Calculated properties

Calculations on SrTh2I6 [P-3m1] with r2SCAN+rVV10 yield a formation energy of -1.40 eV per atom.
With hybrid DFT (HSE06), we obtain for elpasolite LaNaCs2Cl6 [Fm-3m, no. 225] a magnetic moment of 0.00 μB per atom.
Calculations on Rb2GaCrCl6 [Fm-3m] with r2SCAN+U yield a formation energy of -1.65 eV per atom.
With DFT (r2SCAN), we obtain for W4UC4 [I4/m, no. 87] a volume of 12.3 Å³ per atom.
Calculations on AuCuO2 [P6_3/mmc, no. 194] with DFT (r2SCAN) yield a largest atomic moment of 0.90 μB, a magnetisation of 0.42 T, a size of the spin polarisation at Fermi level of 6 % and a lead of parallel spins over the best other order of 6.5 meV per magnetic atom.
With DFT (r2SCAN), we obtain for K3GdCu2S4 [R-3m] a largest atomic moment of 6.97 μB, a magnetisation of 0.00 T and a lead of parallel spins over the best other order of -2 meV per magnetic atom.
Calculations on RhSbO4 [P-42_1m, no. 113] with DFT (r2SCAN) yield a theoretical least direct gap of 0.86 eV.
Calculations on K2NaAlH6 [Fm-3m] (gap: HSE06, wavelength: 589, thickness: 500) with r2SCAN with independent particles and HSE06's gap, at 589 nm yield a refractive index at 589 nm, if that lies below the direct gap of 1.77 and a birefringence at 589 nm, if that lies below the direct gap of 0.000.
With hybrid DFT (HSE06), we obtain for SiO5S [C2/c, no. 15] a theoretical least direct gap of 7.56 eV, a density of 3.28 g/cm³ and an energy above competing phases of 85 meV/atom.
Calculations on Ti2AlB2 [P-6m2] with DFT-PBE yield a shear modulus of 137 GPa and a Young's modulus of 318 GPa.
With DFT (r2SCAN), we obtain for BaCu2SiP3 [Ama2] (no spin) a volume of 19.4 Å³ per atom.
With DFT (r2SCAN), we obtain for Cu2MnLi3 [Pmmn, no. 59] a largest atomic moment of 3.94 μB, a magnetisation of 0.00 T, a size of the spin polarisation at Fermi level of 0.0 % and a lead of parallel spins over the best other order of -24.9 meV per magnetic atom.
With vdW-DF-cx, we obtain for SnBaLi2S4 [I-42m, no. 121] a density of 3.55 g/cm³ and an energy above competing phases of -27 meV/atom. Experimentally, it has a density of 3.52 g/cm³ (tetragonal, calculated from X-ray cell).
Calculations on TaIrO4 [Imma, no. 74] with hybrid DFT (HSE06) yield a theoretical band gap of 1.77 eV.
Calculations on Co8AgS8 [Fm-3m, no. 225] with DFT-PBEsol yield a density of 5.62 g/cm³ and a states at Fermi level of 0.74 per eV per atom.
With DFT (r2SCAN), we obtain for V2PdS4 [P-1, no. 2] a formation energy of -0.96 eV per atom.
Calculations on Mn2TeO6 [P21/c] with r2SCAN+U yield a density of 5.71 g/cm³ and an energy above competing phases of 8 meV/atom. In experiments on Mn2TeO6 (trirutile, P42/mnm), the density is 5.69 g/cm³ (powder, 293 K, pycnometry).
Calculations on Be2Os [I4/mmm, no. 139] with DFT-PBE yield a formation energy of -0.10 eV per atom.
Calculations on Zr2MnCo4Al [I41/amd] with DFT-PBE yield a magnetic moment of 0.77 μB per atom.
Calculations on PaRu2Os2B4 [P42] with DFT (r2SCAN) yield a volume of 12.4 Å³ per atom.
Calculations on Lu2Te3 [R-3c, no. 167] with r2SCAN+rVV10 yield a magnetic moment of 0.00 μB per atom.
With r2SCAN+U+rVV10, we obtain for V3SeBr7 [Cm, no. 8] a formation energy of -0.98 eV per atom.
Calculations on ReMnSr2O6 [C2/m, no. 12] with DFT (r2SCAN) yield a formation energy of -2.45 eV per atom.
With DFT (r2SCAN), we obtain for In3Ni2Tm [Imm2, no. 44] a density of 9.25 g/cm³, an energy above competing phases of 162 meV/atom and a states at Fermi level of 0.37 per eV per atom.
Calculations on AuLa2LiO6 [P2_1/c, no. 14] with DFT (r2SCAN) yield a formation energy of -2.30 eV per atom.
With DFT (r2SCAN), we obtain for Al4Pt15Mn [Cmmm, no. 65] a formation energy of -0.57 eV per atom.
With DFT (r2SCAN), we obtain for Tc2LaKO6 [P6_3/mmc, no. 194] a density of 6.20 g/cm³, an energy above competing phases of 114 meV/atom and a cohesive energy of 5.65 eV/atom.
With r2SCAN+D4, we obtain for beta-HgI2O6 a theoretical band gap of 3.26 eV.
With DFT-PBE, we obtain for Fe3TaB2 [P6/mmm, no. 191] (spin-restricted) a formation energy of -0.37 eV per atom.
Calculations on MgKH3 [R-3, no. 148] with hybrid DFT (HSE06) yield a theoretical least direct gap of 4.60 eV, a density of 1.49 g/cm³ and an energy above competing phases of 68 meV/atom.
Calculations on ScLaOSe2 [C2/m, no. 12] with r2SCAN+rVV10 yield a volume of 20.7 Å³ per atom.
Calculations on MnScP [P-62m, no. 189] with DFT (r2SCAN) yield a density of 4.72 g/cm³, an energy above competing phases of 24 meV/atom, a cohesive energy of 4.65 eV/atom and a states at Fermi level of 0.32 per eV per atom.